Simulation summary

HSEsol run on CaMg7Cd24Te32 (Fmm2) finished: net magnetic moment μ = 0.0 μB/atom
r2SCAN meta-GGA run on Ga5Ge (Cmmm), (100) surface finished: E_vac − EF = 4.2 eV
the study of doping limits (r²SCAN+rVV10, against HSE06's band edges) run on AgInSnS4 (Imma) finished: n-type pinning energy below the CBM = -0.28 eV, p-type dopability limit above the valence band edge = 0.70 eV, larger of the doping-limit offsets EC − E_lim(n) and E_lim(p) − EV = 0.70 eV
r2SCAN meta-GGA run on HfTaGe (Pnma), (210) surface (remark: on (210), next to Hf and Ta) finished: EFS(H2 dissociation, adjacent fragments, r²SCAN) = -2.23 eV
DFT-LDA run on DyCr4Al8 (I4/mmm) (remark: 4f moments left out) finished: net magnetic moment μ = 0.0 μB/atom
the study of a defect (r²SCAN, against HSE06's band edges) run on wadsleyite (Mg2SiO4) (Imma), N on O's site finished: defect formation energy E_f (EF at midgap, most favorable chemical potentials) = 2.60 eV
HSE06 hybrid DFT run on Hf3O3N2 (Cmcm) finished: computed minimum direct band gap = 4.74 eV, computed energy gap including spin-orbit interaction = 4.57 eV
r2SCAN meta-GGA run on Ca2AlO3Br (P4/nmm) finished: computed bandgap energy = 4.6 eV